The (010) surface of InSn (C2/m) (4.9 Å film) was studied in PBEsol, where its E$_{vac}$ − E$_F$ equals 4.19 eV.
Within PBE+D3(BJ), a neutral Sb vacancy (next to 1 Se and 5 Te) in Sb4SeTe5 (P-1) (30-atom cell, from the pure elements) is found to have an energy of formation of 1.58 eV.
TiTaNb$_2$C$_4$ (P4mm, no. 99) was studied in r2SCAN+SOC, where its electronic density of states near the Fermi level (within about 0.4 eV) equals 0.320 states/eV per atom.
A (100) surface slab of LaFeSi (roughly 8 angstroms thick, using the ordered phase's crystallographic axes, outermost lanthanum atoms replaced by cerium) was studied in PW91 (remark: doubtful), where its electronic density of states near the Fermi level (within about 0.2 eV) equals 1.058 states/eV per atom.
Within PET-OMat-S (machine-learned potential), a (001)-oriented surface of PtSn$_4$ (Ccce, no. 68) (thickness t = 12.7 Å) is found to have a surface energy σ of 0.55 J/m^2.
A (100)-oriented surface of GaAl$_2$P$_2$As (Imm2, no. 44) (thickness t = 11.7 Å) was studied in r2SCAN, where its ionization potential equals 5.73 eV.
Within PBEsol, $\mathrm{In_{Ge}}$ in GeFe$_2$O$_4$ (I4$_1$/amd, no. 141) (1 out of 4) is found to have an electronic density of states near the Fermi level (within about 0.4 eV) of 0.461 states/eV per atom, a DOS spin polarization near E$_F$ of -94.47 %, a total magnetic moment per cell of 33.01 μ_B and a maximum site-projected spin moment of 3.632 μ_B.
Within PBE+D3(BJ), $\mathrm{F_{O}}$ in AuAlO$_2$ (R-3m, no. 166) (1 out of 14) is found to have a calculated energy gap between occupied and unoccupied states of 0.000 eV.